Simulation summary

compound; case; functional; remark; result
an O vacancy in amorphous In-Ga-Sn oxide (In:Ga:Sn = 1:1:1); mean over sites; r2SCAN + transition-state theory; "a learned potential made the glass; not checked against measurements"; "order of magnitude (log10) of the per-second rate of the vacancy's lowest-barrier move at 100 °C, charge state +2 2.9; order of magnitude (log10) of the per-second rate of the vacancy's lowest-barrier move at 250 °C, charge state +2 5.8; order of magnitude (log10) of the per-second rate of the vacancy's lowest-barrier move at 400 °C, charge state +2 7.4"
an O vacancy in amorphous In-Ga-Sn-Zn oxide (In:Ga:Sn:Zn = 2:1:1:2); mean over sites; DD-PBE0 + transition-state theory with r2SCAN prefactors; "a learned potential made the glass; not checked against measurements; only 11 of 24 sites gave a value; in r2SCAN it would probably ionise first at most sites; a larger cell would probably lower r2SCAN's barrier at most sites"; "order of magnitude (log10) of the per-second rate of the vacancy's lowest-barrier move at 100 °C, charge state 0 -12.9; order of magnitude (log10) of the per-second rate of the vacancy's lowest-barrier move at 250 °C, charge state 0 -5.2; order of magnitude (log10) of the per-second rate of the vacancy's lowest-barrier move at 400 °C, charge state 0 -1.0"
H_i in a-In-Ga-Zn-O (In:Ga:Zn = 1:2:1); site mean; HISS + transition-state theory with r2SCAN prefactors; "a learned potential made the glass; not checked against measurements; in r2SCAN it would probably ionise first at some sites"; log10(k/s⁻¹) of the lowest-barrier metal-to-metal H hop at 100 °C, q = -1 0.6
H_i in a-In-Ga-Zn-O (In:Ga:Zn = 2:1:3); site mean; HSE06 (relaxed in HSE06) + transition-state theory with r2SCAN prefactors; "a learned potential made the glass; not checked against measurements; leaves out hops that are too fast for the theory, which lowers the mean"; "base-10 logarithm of the transition-state-theory rate (per second) of the lowest-barrier proton migration step to another O, q = +1, 250 °C 8.2; base-10 logarithm of the transition-state-theory rate (per second) of the lowest-barrier proton migration step to another O, q = +1, 400 °C 9.3"
O_i in a-In-Zn-O (In:Zn = 2:1); site mean; HISS + transition-state theory with r2SCAN prefactors; "a learned potential made the glass; not checked against measurements; it may sooner change its charge at most sites; a lower hop is often missed"; "log10 of the lowest-barrier hop rate per second, charge 0, O-O bond passing to another pair of O, at 100 °C -10.7; log10 of the lowest-barrier hop rate per second, charge 0, O-O bond passing to another pair of O, at 250 °C -3.8; log10 of the lowest-barrier hop rate per second, charge 0, O-O bond passing to another pair of O, at 400 °C 0.1"
interstitial O in amorphous In-Ga-Zn oxide (In:Ga:Zn = 1:3:6); mean over sites; r2SCAN + transition-state theory; "a learned potential made the glass; not checked against measurements; it may sooner change its charge at most sites; a lower hop is often missed"; "log10 of the lowest-barrier hop rate per second, charge 0, O-O bond passing to another pair of O, at 100 °C -0.5; log10 of the lowest-barrier hop rate per second, charge 0, O-O bond passing to another pair of O, at 250 °C 3.3; log10 of the lowest-barrier hop rate per second, charge 0, O-O bond passing to another pair of O, at 400 °C 5.5"
H_i in a-Ga-Sn-Zn-O (Ga:Sn:Zn = 1:2:4); site mean; DD-PBE0 + transition-state theory with r2SCAN prefactors; "a learned potential made the glass; not checked against measurements"; "base-10 logarithm of the transition-state-theory rate (per second) of the lowest-barrier proton migration step to another O, q = +1, 100 °C 4.1; base-10 logarithm of the transition-state-theory rate (per second) of the lowest-barrier proton migration step to another O, q = +1, 250 °C 6.6; base-10 logarithm of the transition-state-theory rate (per second) of the lowest-barrier proton migration step to another O, q = +1, 400 °C 8.1"
H_i in a-Al-Sn-Zn-O (Al:Sn:Zn = 1:2:4); site mean; HISS + transition-state theory with r2SCAN prefactors; "a learned potential made the glass; not checked against measurements"; "base-10 logarithm of the transition-state-theory rate (per second) of the lowest-barrier proton migration step to another O, q = +1, 100 °C 4.9; base-10 logarithm of the transition-state-theory rate (per second) of the lowest-barrier proton migration step to another O, q = +1, 250 °C 7.2; base-10 logarithm of the transition-state-theory rate (per second) of the lowest-barrier proton migration step to another O, q = +1, 400 °C 8.4"